[MACE-MPA-0 (machine-learned potential)] PbBe3TeSSe2 (space group Cm): incompressibility = 54 GPa
[PET-OMat-S (machine-learned potential)] Sr2CdBiSb (space group #36): V/N = 35.3 Å^3/atom
[PET-OMat-S (machine-learned potential)] InGa3Sb4 (space group #160): V/N = 31.7 Å^3/atom
[r2SCAN+SOC] MgZrAu2 (space group #194): V/N = 19.1 Å^3/atom
[PBEsol] Y2AlInO6 (space group #8): electron band mass = 0.44 mₑ
[PBEsol] CsSrIrH6 (space group #216), constrained to the CsBaIrH6 lattice: static εr = 18.7
[optB86b-vdW] SrCu2O2 (space group #141), uniaxial [001] strain of -2%: total energy per atom referenced to zero strain = 2.666 meV/atom, uniaxial tensile stress (negative in compression) = -2.932 GPa
[AM05] YGaOSe2 (space group #129): harmonic mean of the directional hole effective masses = 0.423 mₑ
[HSE06] VPdGe (space group #189) (remark: not the ground state; doubtful: it includes the strain energy of another functional's geometry): formation energy = -0.58 eV atom⁻¹
[PBEsol] W3PN2 (space group #155) (remark: doubtful: the cell and its end members may not have kept one structure): E_mix (ref. WN and WP, both P-6m2) = 262.4 meV/atom
[PET-OMat-S (machine-learned potential)] HfTi5W2Zn4 (space group I4/mmm): V/N = 16.3 Å^3/atom
[PBEsol] LaInO3 (lanthanum indium oxide) (space group #194), uniaxial strain ∥ [11-20]: -3%, transverse dimensions constant: total energy per atom referenced to zero strain = 9.570 meV/atom, uniaxial tensile stress (negative in compression) = -6.751 GPa
[WC] NaRb2N (space group #5): formation energy = 0.24 eV atom⁻¹
[HISS+SOC] InTaSe4 (space group #13), uniaxial [100] strain of +1% (remark: doubtful): computed energy band gap = 0.48 eV
[PBEsol] CdP4 (cadmium tetraphosphide) (space group #14): θD from the mean sound velocity = 338.0 K
[r2SCAN] Mg2InHf3Ir6 (space group #71): a-axis lattice constant = 4.418 Å, b lattice parameter = 6.690 Å, c-axis lattice parameter = 13.25 Å, density = 15.70 g cm⁻³, average nearest-neighbor distance ⟨dNN⟩ = 2.749 Å
[LDA] SrCuBi (space group #194) (remark: without LO-TO splitting): highest-frequency Γ mode without LO–TO splitting = 172 cm-1
[LDA] NbWSSe3 (space group #156) (remark: doubtful: it includes the strain energy of another functional's geometry): formation energy = -0.83 eV atom⁻¹
[PET-OMAD-S+D3(BJ) (machine-learned potential)] CsLaIn2I6 (space group #146), (0001) in-plane biaxial strain of +1.6%: V/N = 44.0 Å^3/atom
[vdW-DF2] LaAgOSe (space group #129), uniaxial [001] strain of +1% (remark: without LO-TO splitting): highest-frequency Γ mode without LO–TO splitting = 406 cm-1
[evGW@r2SCAN] GaAl5P6 (space group #115), under 3 GPa: computed energy band gap = 2.45 eV
[r2SCAN+D3(BJ)] MgO4 (space group #10) (remark: doubtful: the cell is unstable against strain in DFT): incompressibility = 40 GPa
[PET-OMat-S (machine-learned potential)] HfRuNiSi2 (space group I-4m2): elastic tensor component C44 = 78.95 GPa, Poisson's ratio from the Hill-averaged bulk and shear moduli = 0.311, longitudinal sound velocity vl (polycrystalline) = 5.707 km s⁻¹, transverse wave speed cT in a polycrystalline solid = 2.990 km s⁻¹, θD from the mean sound velocity = 408.3 K
[PBEsol] Mg2Sc2Pt4B (space group #139): N(E) within ~0.2 eV of EF = 0.457 states/eV per atom